Simulation summary

Calculations on WMo2Se2Te4 in P-6m2 (under biaxial strain of -4.5% in the (0001) plane) with rVV10 yield a volume per atom of 23.7 Å3/atom.

Calculations on ZrAuAl in F-43m (under biaxial strain of +1% in the (001) plane) with HSE06 yield a calculated minimum direct energy gap of 0.792 eV.

Calculations on platinum diboride (PtB2) in Pmmn with PET-MAD-S 1.6 (machine-learned potential) yield a volume per atom of 9.9 Å3/atom.

Calculations on RbMgTlF4 in I4mm with r2SCAN+D3(BJ) yield a volume per atom of 16.0 Å3/atom.

With AM05, we obtain for MgSe2 in R-3m (+3.6% biaxial strain in the (0001) plane, other dimensions held) a near-Fermi-level density of states (DOS, window half-width ≈ 0.2 eV) of 0.101 states/eV per atom, a strain energy per atom of 18.18 meV atom⁻¹ and an average in-plane stress (tensile positive) of 3.092 GPa.

Calculations on MnPd5 in Cmmm with PET-OMat-S (machine-learned potential) yield an incompressibility of 147 GPa.

Calculations on Sr5CaGeO8 in Immm with r2SCAN+D3(BJ)-ATM (remark: doubtful: it includes the strain energy of another functional's geometry) yield an energy of mixing ΔE_mix (reference states: Ca6GeO8 and Sr6GeO8, both in space group Fm-3m) of 14.23 meV atom⁻¹.

Calculations on KAsF4 in C2 (under biaxial strain of +0.75% in the (001) plane) with r2SCAN+D3(BJ)-ATM (remark: without LO-TO splitting) yield a highest-frequency Γ mode without LO–TO splitting of 618 1/cm.